First-principles data

compound & symmetry & case & lab value & theory & remark & result \\
\hline
AsCd$_{2}$P$_{3}$Sn$_{2}$ & C2, No. 5 & holes in the valence band & - & r2SCAN with spin–orbit coupling & The undoped crystal's own electrons and holes change the coefficient by 10 μV/K or more up to 10¹⁸ per cm³ at 900 K, and the second set's often at heavier doping and lower temperature too. Those values hang on the gap, and on giving electrons and holes the same relaxation time. r2SCAN usually makes a gap too narrow. HSE06 gives these bands a gap of 0.99 eV & max. power factor/τ (T = 300 K) 11 ×10¹⁰ W/(m K² s); max. power factor/τ (T = 600 K) 37 ×10¹⁰ W/(m K² s); max. power factor/τ (T = 900 K) 65 ×10¹⁰ W/(m K² s) \\
H$_{4}$Na$_{2}$Pt & I4/mmm, No. 139 & - & - & DFT-r2SCAN & - & frequency ω of the strongest infrared-active mode 1747 cm^-1; infrared intensity I$_{IR}$ of the strongest IR-active phonon 3009 km/mol; infrared intensity sum 3406 km/mol; highest polar longitudinal optical phonon frequency 1818 cm^-1 \\
As$_{2}$STe$_{2}$ & P-1, No. 2 & CB electrons & - & HSE06 with spin–orbit coupling & - & peak thermoelectric power factor per relaxation time at 300 K for a thermopower magnitude of 100 μV/K or more 14 ×10¹⁰ W/(m K² s) \\
BaSn & Cmcm, No. 63 & - & - & DFT-r2SCAN & - & high-energy cut-off of the phonon spectrum 18 meV \\
Ca$_{3}$In$_{2}$P$_{4}$ & Pnnm, No. 58 & holes in the valence band & - & r2SCAN with spin–orbit coupling & - & thermoelectric power at 300 K and a carrier density of 1e+18 cm⁻³ 381 μV K⁻¹; thermoelectric power at 300 K and a carrier density of 1e+19 cm⁻³ 195 μV K⁻¹; thermoelectric power at 300 K and a carrier density of 1e+20 cm⁻³ 75 μV K⁻¹; thermoelectric power at 300 K and a carrier density of 1e+21 cm⁻³ 37 μV K⁻¹ \\
Co$_{4}$Nb$_{4}$Si$_{7}$ & I4/mmm, No. 139 & - & - & DFT-r2SCAN & - & Nb root mean square displacement (1D RMSD) at 0 K 0.032 Å; Co root mean square displacement (1D RMSD) at 0 K 0.037 Å; Si root mean square displacement (1D RMSD) at 0 K 0.045 Å \\
Pb2Bi2Te5 & P-3m1 & - & - & r2SCAN+rVV10 & - & average volume per atom 35.2 A^3/atom \\
La2O2S & P63/mmc & at 600 K & - & DFT-r2SCAN & - & 100 × F$_{cubic}$/F$_{harmonic}$ at classical thermal displacements 21; 4ph percentage of the scattering rate of heat-carrying modes 7; percentage contribution of tunneling to thermal conductivity 5 \\
HfSeS & P3m1 & - & - & HSE06 with spin–orbit coupling & - & electrical conductivity per relaxation time σ/τ of the undoped material at 900 K 0.0052 ×10¹⁸ per Ω m s \\
MgTaVO6 & P42nm & - & - & DFT-r2SCAN & signs depend on the cell's orientation & second harmonic generation (SHG) coefficient d$_{31}$ 12.7 pm/V; second harmonic generation (SHG) coefficient d$_{33}$ 7.26 pm/V \\
BaCdO$_{7}$P$_{2}$ & P-1, No. 2 & holes in the valence band & - & HSE06 with spin–orbit coupling & The holes are so heavy that they may hop rather than move in bands, which the calculation assumes & thermoelectric power at 900 K and a carrier density of 1e+18 cm⁻³ 836 μV K⁻¹; thermoelectric power at 900 K and a carrier density of 1e+19 cm⁻³ 638 μV K⁻¹; thermoelectric power at 900 K and a carrier density of 1e+20 cm⁻³ 439 μV K⁻¹; thermoelectric power at 900 K and a carrier density of 1e+21 cm⁻³ 242 μV K⁻¹ \\
O$_{5}$V$_{2}$ & P-1, No. 2 & - & O5V2 (Pmmn): static permittivity 13.8 & DFT-r2SCAN & - & ε$_{s}$ 45.3 \\
HgCd2Se2S & Cmc21 & holes & - & HSE06 with spin–orbit coupling & - & thermoelectric power at 600 K and a carrier density of 1e+18 cm⁻³ 608 μV K⁻¹; thermoelectric power at 600 K and a carrier density of 1e+19 cm⁻³ 411 μV K⁻¹; thermoelectric power at 600 K and a carrier density of 1e+20 cm⁻³ 224 μV K⁻¹; thermoelectric power at 600 K and a carrier density of 1e+21 cm⁻³ 94 μV K⁻¹ \\
P$_{4}$Si$_{2}$Sr$_{3}$ & C2/c, No. 15 & - & - & r2SCAN and r2SCAN+rVV10 & - & highest polar longitudinal optical phonon frequency 507 cm^-1 \\
O$_{3}$SrTi & Imma, No. 74 & inner-shell 2p3/2 electrons of Ti atoms & - & DFT-HSE06 & - & E$_{B}$ referred to the valence-band maximum (VBM) 455.48 eV \\
C$_{8}$H$_{4}$O$_{4}$Sn & C2, No. 5 & holes in the valence band & - & r2SCAN with spin–orbit coupling & The holes are so heavy that they may hop rather than move in bands, which the calculation assumes & thermoelectric power at 300 K and a carrier density of 1e+18 cm⁻³ 724 μV K⁻¹; thermoelectric power at 300 K and a carrier density of 1e+19 cm⁻³ 526 μV K⁻¹; thermoelectric power at 300 K and a carrier density of 1e+20 cm⁻³ 326 μV K⁻¹; thermoelectric power at 300 K and a carrier density of 1e+21 cm⁻³ 120 μV K⁻¹ \\